Calculated properties

Compound, Case, Functional, Remark, Result
Si₄O₅N₂/Si(001) stack, O atom (bonded to 3 Si at 1.76 to 1.79 Å; 2.5 Å from the defect's centre; 2.3 Å into the Si from the interface) at interstitial H (charge +1; 0.9 Å into the Si from the interface) in a stack, HSE06, one small model of the interface, net charge on O from ground-state IAO population analysis -0.81 e
"Co–Rb pair (neutral atoms, isolated)", "lowest electronic state found, relative to the separate atoms", scalar-relativistic PBE0, not checked against measurements, two-body interaction energy at 0.6 Å separation 904.4 eV; two-body interaction energy at 0.7 Å separation 528.5 eV; two-body interaction energy at 0.8 Å separation 300.1 eV; two-body interaction energy at 0.9 Å separation 174.3 eV; two-body interaction energy at 1 Å separation 105.0 eV; two-body interaction energy at 1.1 Å separation 65.03 eV
a-InZnO (In:Zn = 1:3), "In atom (bonded to 5 O; 3.69 Å from the defect) at an O vacancy holding two H (charge 0; as two H on metals; the missing O was bonded to 1 In and 3 Zn; nearest metals Zn at 2.1 Å, Zn at 2.1 Å, Zn at 2.3 Å, In at 2.3 Å and Zn at 3.2 Å)", r2SCAN, not checked against measurements; a learned potential made the glass; with the core hole its sign may differ, "initial-state In 1s binding energy relative to the average for indium in the defect-free film -0.20 eV; In 1s binding energy shift in the initial-state approximation, relative to the same atom without the defect -0.06 eV"
non-crystalline Al₂O₃ with 7.2 surface OH groups per square nanometer, "reaction C10H23OSi* + H* → C10H24OSi at a full inhibitor layer of (dimethylamino)dimethyl(octyl)silane (bound by SiMe2(nOct)(NMe2) + H* → SiC10H23* + C2H7N; 2.7 per nm²), 1.11 nm² cell", transition-state theory on optB88-vdW//r²SCAN+rVV10, r2SCAN+rVV10 missed its lab check on layers' densities and losses; crowded by its periodic images; one patch of a glass that a learned potential made; the slab has a lower form, "Arrhenius Ea of the forward reaction at 250 °C 0.24 eV; base-10 logarithm of the forward rate constant in s⁻¹ at 250 °C 10.6; lg(k_rev/s⁻¹), T = 250 °C 12.0"
gas-phase reaction FeH(CO)⁻ → Fe(CO) + H⁻, -, ωB97M-V//ωB97X-D3(BJ), not checked against measurements; spin-contaminated; a ground state's spin is unsure, 0 K dissociation energy 3.36 eV
non-crystalline SiO₂ carrying 4.1 OH per nm² of surface, "C atom (in a molecule with no bond to the surface; bonded to H, 2 C and Mo; one of 12 alike) of intact adsorbed Mo(C6H6)2, coverage 0.69 per nm²", PBEsol ΔSCF on r²SCAN+rVV10 geometries, "not checked against measurements; one small patch, and a learned potential made the glass; the surface is metastable, as it has a lower form", "core-level C 1s binding-energy shift (relative to C bonded to H, 2 C and Mo in gaseous Mo(C6H6)2) 0.08 eV"
bare C54-TiSi2(001), "surface Ti atom (bonded to 8 Si, and to N of the adsorbate; level with the adsorbate-free surface's top heavy atom) beside intact adsorbed pyridine, coverage 0.64 per nm²", r²SCAN on r²SCAN+rVV10 geometries, "the thin slab distorts; the surface is metastable, as it has a lower form", "ground-state Bader charge of Ti 1.31 e; Q_Bader of Ti (final state, incl. core-hole charge) 0.91 e"
amorphous InGaZnO4, "O atom (bonded to 1 Ga and 2 Zn; 3.24 Å from the defect) at interstitial H (charge +1; as a hydroxyl; nearest metals In at 2.5 Å, Ga at 2.6 Å, Ga at 2.7 Å, Zn at 2.7 Å and In at 3.0 Å)", HSE06 on r²SCAN geometries, such values missed their lab check; a learned potential made the glass, C_Q(¹⁷O) 5.07 MHz
"Pbcn-phase HfO₂ with Sc substituting 12.5% of the cations, compensated by O vacancies at 3.12% of O sites", "stress-free, one quasi-random Hf28Sc4O62 cell", PBEsol, not checked against measurements, short lattice constant of the pseudocubic cell 4.930 angstrom; bpc (apc ≤ bpc ≤ cpc) 5.197 angstrom; length of the longest pseudocubic cell edge 5.647 angstrom
"Sn–Pb pair (neutral atoms, isolated)", "lowest electronic state found, relative to the separate atoms", scalar-relativistic CCSD(T), not checked against measurements, two-body interaction energy at 0.9 Å separation 564.9 eV; two-body interaction energy at 1 Å separation 359.4 eV; two-body interaction energy at 1.1 Å separation 228.8 eV
post-reaction complex for the gas-phase ligand metathesis ZrF₄ + AlH₃ → ZrHF₃ + AlH₂F, singlet, ωB97X-D3(BJ), -, relative entropy at 298 K and 1 bar (vs. separated reactants) -130.6 J/(mol K); F–Al bond length (additional bond between the reactants) 1.83 angstrom; F-Al MBO (additional reactant–reactant bond) 0.57; Hirshfeld charge of the first reactant fragment -0.01 e
Ru(0001) (clean surface), "tricarbonyl(1,3-cyclohexadiene)ruthenium adsorbed on a full inhibitor layer of butanal (bound by butanal → C4H7O* + ½ H2; 3.8 per nm²), 1.57 nm² cell", transition-state theory on optB88-vdW//r²SCAN+rVV10, not checked against measurements; with estimated vibrations, kB T² d ln k_des/dT for molecular desorption at 250 °C 0.76 eV; decadic logarithm of the molecular desorption rate constant in s⁻¹ at 150 °C 9.0; decadic logarithm of the molecular desorption rate constant in s⁻¹ at 250 °C 10.8; decadic logarithm of the molecular desorption rate constant in s⁻¹ at 350 °C 11.9